| compound | system | functional | remark | result |
|---|---|---|---|---|
| reaction SbOBr3(g) + e⁻ → SbOBr2⁺(g, rearranged) + Br⁻(g) + e⁻ | - | ωB97M-V//ωB97X-D3(BJ) | not checked against measurements | thermochemical threshold at 0 K 7.54 eV |
| 180° domain wall of (010) orientation in ZrO2 in its polar orthorhombic Pca2_1 structure | with the tetragonal pattern reversed and the polar layers in register, which is locally Pbca, at -3% biaxial strain across the polar axis | HSE06 on r²SCAN+rVV10 geometries | not checked against measurements | DW energy -62.1 mJ/m²; Eb for moving the whole wall by one step via oxygen crossing the cation plane 175.9 mJ/m² |
| CF3C(O)CC(CF3)O/Cu(111) adsorption system | - | rev-vdW-DF2 | - | q_Bader(ads) -1.10 e; adsorption-induced work function change at a coverage of one adsorbate per 1.41 nm² 0.56 eV; ω_max of the adsorbate (harmonic) 1461 cm^-1 |
| low-density amorphous InGaZnO4 (5.53 g/cm³) | In atom (bonded to 6 O at 2.03 to 2.42 Å), defect-free, quenched sample 4 | HSE06 on r²SCAN geometries | such values missed their lab check, which had only other elements; a learned potential made the glass | ¹¹⁵In NQCC (C_Q) -202 MHz |